Simulation summary

[DFT (r2SCAN)] VMoNi2 (No. 123): magnitude of e²qQ/h at the Mo site = 0.514 MHz, maximum molybdenum nuclear quadrupole resonance (NQR) frequency = 0.154 MHz, zz component of the Ni electric-field-gradient tensor in its principal axis system = -0.43 ×10²¹ V/m², Ni-site field-gradient asymmetry parameter = 0.14, magnitude of e²qQ/h at the Ni site = 1.69 MHz, maximum nickel nuclear quadrupole resonance (NQR) frequency = 0.847 MHz
[DFT (r2SCAN)] ZrNiSb (No. 187): magnitude of e²qQ/h at the Ni site = 11.9 MHz, maximum nickel nuclear quadrupole resonance (NQR) frequency = 5.95 MHz, zz component of the Sb electric-field-gradient tensor in its principal axis system = 2.22 ×10²¹ V/m², Sb-site field-gradient asymmetry parameter = 0.00, magnitude of e²qQ/h at the Sb site = 29.1 MHz, maximum antimony nuclear quadrupole resonance (NQR) frequency = 8.74 MHz
[DFT (r2SCAN)] CaPdAuGe2 (No. 119): magnitude of e²qQ/h at the Pd site = 27.4 MHz, maximum palladium nuclear quadrupole resonance (NQR) frequency = 8.21 MHz, zz component of the Ge electric-field-gradient tensor in its principal axis system = 3.77 ×10²¹ V/m², Ge-site field-gradient asymmetry parameter = 0.75, magnitude of e²qQ/h at the Ge site = 17.9 MHz, maximum germanium nuclear quadrupole resonance (NQR) frequency = 2.84 MHz
[DFT (r2SCAN)] Cs2NaIrH6 (No. 164): magnitude of e²qQ/h at the Na site = 9.87 MHz, maximum sodium nuclear quadrupole resonance (NQR) frequency = 4.94 MHz, zz component of the H electric-field-gradient tensor in its principal axis system = 1.14 ×10²¹ V/m², H-site field-gradient asymmetry parameter = 0.10, magnitude of e²qQ/h at the H site = 0.079 MHz, maximum hydrogen nuclear quadrupole resonance (NQR) frequency = 0.061 MHz
[DFT (r2SCAN)] V2Rh5Ge (No. 55): magnitude of e²qQ/h at the Ge site = 32.8 MHz, maximum germanium nuclear quadrupole resonance (NQR) frequency = 5.42 MHz
[DFT (r2SCAN)] SrScPt2Al (No. 119): magnitude of e²qQ/h at the Sc site = 15.9 MHz, maximum scandium nuclear quadrupole resonance (NQR) frequency = 3.40 MHz, zz component of the Al electric-field-gradient tensor in its principal axis system = 0.56 ×10²¹ V/m², Al-site field-gradient asymmetry parameter = 0.00, magnitude of e²qQ/h at the Al site = 1.99 MHz, maximum aluminum nuclear quadrupole resonance (NQR) frequency = 0.597 MHz
[DFT (r2SCAN)] Na4ScSbO6 (No. 5): magnitude of e²qQ/h at the Sb site = 19.6 MHz, maximum antimony nuclear quadrupole resonance (NQR) frequency = 5.61 MHz
[r2SCAN+U+rVV10] CsCo2PdBr8 (No. 148): magnitude of e²qQ/h at the Co site = 13.8 MHz, maximum cobalt nuclear quadrupole resonance (NQR) frequency = 2.87 MHz
[DFT (r2SCAN)] V6Rh12Zn (No. 148): magnitude of e²qQ/h at the Zn site = 2.55 MHz, maximum zinc nuclear quadrupole resonance (NQR) frequency = 0.765 MHz
[r2SCAN+rVV10] Rb2Pu2ZrTe6 (C2/m): magnitude of e²qQ/h at the Zr site = 5.26 MHz, maximum zirconium nuclear quadrupole resonance (NQR) frequency = 1.41 MHz
[DFT (r2SCAN)] MgZrAs2 (No. 166): magnitude of e²qQ/h at the Zr site = 6.30 MHz, maximum zirconium nuclear quadrupole resonance (NQR) frequency = 1.89 MHz, zz component of the As electric-field-gradient tensor in its principal axis system = -0.73 ×10²¹ V/m², As-site field-gradient asymmetry parameter = 0.00, magnitude of e²qQ/h at the As site = 5.49 MHz, maximum arsenic nuclear quadrupole resonance (NQR) frequency = 2.75 MHz
[DFT (r2SCAN)] CaAl2Sb2O7 (No. 155): magnitude of e²qQ/h at the Al site = 0.876 MHz, maximum aluminum nuclear quadrupole resonance (NQR) frequency = 0.263 MHz, zz component of the Sb electric-field-gradient tensor in its principal axis system = -34.4 ×10²¹ V/m², Sb-site field-gradient asymmetry parameter = 0.00, magnitude of e²qQ/h at the Sb site = 452 MHz, maximum antimony nuclear quadrupole resonance (NQR) frequency = 136 MHz
[DFT (r2SCAN)] Ti6AlBi2 (No. 189): magnitude of e²qQ/h at the Bi site = 105 MHz, maximum bismuth nuclear quadrupole resonance (NQR) frequency = 17.4 MHz
[DFT (r2SCAN)] LiNbTeO6 (No. 146): magnitude of e²qQ/h at the Nb site = 3.38 MHz, maximum niobium nuclear quadrupole resonance (NQR) frequency = 0.564 MHz, zz component of the Te electric-field-gradient tensor in its principal axis system = -1.12 ×10²¹ V/m², Te-site field-gradient asymmetry parameter = 0.00
[DFT (r2SCAN)] Cu2AuAl (No. 59): magnitude of e²qQ/h at the Al site = 2.12 MHz, maximum aluminum nuclear quadrupole resonance (NQR) frequency = 0.571 MHz
[DFT (r2SCAN)] NdCrAsO (No. 129): magnitude of e²qQ/h at the As site = 14.7 MHz, maximum arsenic nuclear quadrupole resonance (NQR) frequency = 7.35 MHz, zz component of the O electric-field-gradient tensor in its principal axis system = 1.13 ×10²¹ V/m², O-site field-gradient asymmetry parameter = 0.00, magnitude of e²qQ/h at the O site = 0.698 MHz, maximum oxygen nuclear quadrupole resonance (NQR) frequency = 0.210 MHz
[DFT (r2SCAN)] V2MoAl (P4/mmm): magnitude of e²qQ/h at the Mo site = 3.36 MHz, maximum molybdenum nuclear quadrupole resonance (NQR) frequency = 1.01 MHz, zz component of the Al electric-field-gradient tensor in its principal axis system = -1.48 ×10²¹ V/m², Al-site field-gradient asymmetry parameter = 0.00, magnitude of e²qQ/h at the Al site = 5.26 MHz, maximum aluminum nuclear quadrupole resonance (NQR) frequency = 1.58 MHz
[r2SCAN+rVV10] C10H12As2Cl4O2S2 (No. 14): magnitude of e²qQ/h at the O site = 10.5 MHz, maximum oxygen nuclear quadrupole resonance (NQR) frequency = 2.87 MHz, zz component of the S electric-field-gradient tensor in its principal axis system = -21.1 ×10²¹ V/m², S-site field-gradient asymmetry parameter = 0.63, magnitude of e²qQ/h at the S site = 35.5 MHz, maximum sulfur nuclear quadrupole resonance (NQR) frequency = 18.9 MHz
[r2SCAN+rVV10] Al(OH)2I·2H2O (No. 15): magnitude of e²qQ/h at the I site = 89.4 MHz, maximum iodine nuclear quadrupole resonance (NQR) frequency = 25.1 MHz
[r2SCAN+rVV10] NaBaLaBr6 (P-31c): magnitude of e²qQ/h at the Ba site = 7.63 MHz, maximum barium nuclear quadrupole resonance (NQR) frequency = 3.81 MHz, zz component of the La electric-field-gradient tensor in its principal axis system = 0.53 ×10²¹ V/m², La-site field-gradient asymmetry parameter = 0.00, magnitude of e²qQ/h at the La site = 2.64 MHz, maximum lanthanum nuclear quadrupole resonance (NQR) frequency = 0.566 MHz
[DFT (r2SCAN)] Na2CuAlP2 (No. 72): magnitude of e²qQ/h at the Cu site = 2.82 MHz, maximum copper nuclear quadrupole resonance (NQR) frequency = 1.52 MHz, zz component of the Al electric-field-gradient tensor in its principal axis system = -0.148 ×10²¹ V/m², Al-site field-gradient asymmetry parameter = 0.53, magnitude of e²qQ/h at the Al site = 0.526 MHz, maximum aluminum nuclear quadrupole resonance (NQR) frequency = 0.150 MHz
[r2SCAN+rVV10] Pr2Co2I (No. 194): magnitude of e²qQ/h at the I site = 212 MHz, maximum iodine nuclear quadrupole resonance (NQR) frequency = 63.6 MHz
[DFT (r2SCAN)] La2Pd3GaSn4 (No. 115): magnitude of e²qQ/h at the Ga site = 21.6 MHz, maximum gallium nuclear quadrupole resonance (NQR) frequency = 10.8 MHz
[DFT (r2SCAN)] NaLi3Zr2S6 (No. 12): magnitude of e²qQ/h at the Zr site = 12.5 MHz, maximum zirconium nuclear quadrupole resonance (NQR) frequency = 3.70 MHz